Simulation summary

According to PBEsol, ZrTiPtS6 (space group No. 156) has a theoretical minimum vertical band gap of 0.311 eV.
At the HSE06 level, ordered Mg0.2Zn0.8Se (space group No. 119) shows a Debye temperature ΘD from the average sound velocity of 270.3 K.
According to B3LYP, ScBiO4 (space group No. 65) has a theoretical E_gap of 2.0 eV.
According to HSE06, Ag2ZnGeSe4 (space group No. 82) has a theoretical minimum vertical band gap of 1.256 eV.
At the PBEsol level, ordered Cs0.5Rb0.5PbBr3 (space group No. 31) shows a volume per atom of 36 Å³ per atom.
According to SevenNet-l3i5 (machine-learned potential), CuHg2ScSe4 (space group No. 82) (on the lattice of CuHg2AlSe4) (remark: without LO-TO splitting) has a highest-frequency Γ mode without LO–TO splitting of 244 cm⁻¹.
At the MS-B86bl level, Sr6CuN (space group C2/m) shows a theoretical E_gap of 0.0 eV.
According to HSE06, Ta2RhRu (space group No. 123) (remark: doubtful) has a mean carrier speed at the Fermi energy of 4.519 10⁵ m/s.
According to LDA, Sr2ZnWO6 (space group No. 87) has a theoretical minimum vertical band gap of 3.177 eV.
According to PBEsol, InGaAlAs3 (space group C2221) has an electron band mass of 0.04 m_0.
According to MACE-MPA-0 (machine-learned potential), YZrO2 (space group No. 123) has an E_form of -2.6 eV per atom.
At the LMBJ level, Ba2ScAsS3O3 (space group Fmm2) shows a hole conductivity effective mass (directional harmonic mean) of 0.967 m_0.
At the r2SCAN level, ordered Ba0.25Ca0.75O (space group No. 123) (remark: without LO-TO splitting) shows a highest-frequency Γ mode without LO–TO splitting of 510 cm⁻¹.
At the r2SCAN+D3(BJ) level, ScI3 (space group No. 148) shows a theoretical E_gap of 2.4 eV.
At the PBEsol level, Mg2Au4Se3S5 (space group P1) (remark: doubtful) shows an average electronic part of the relative permittivity of 14.85 and an isotropically averaged refractive index n(λ → ∞) of 3.853.
According to M06-SX, KZnSb (space group No. 194) has a theoretical E_gap of 1.3 eV.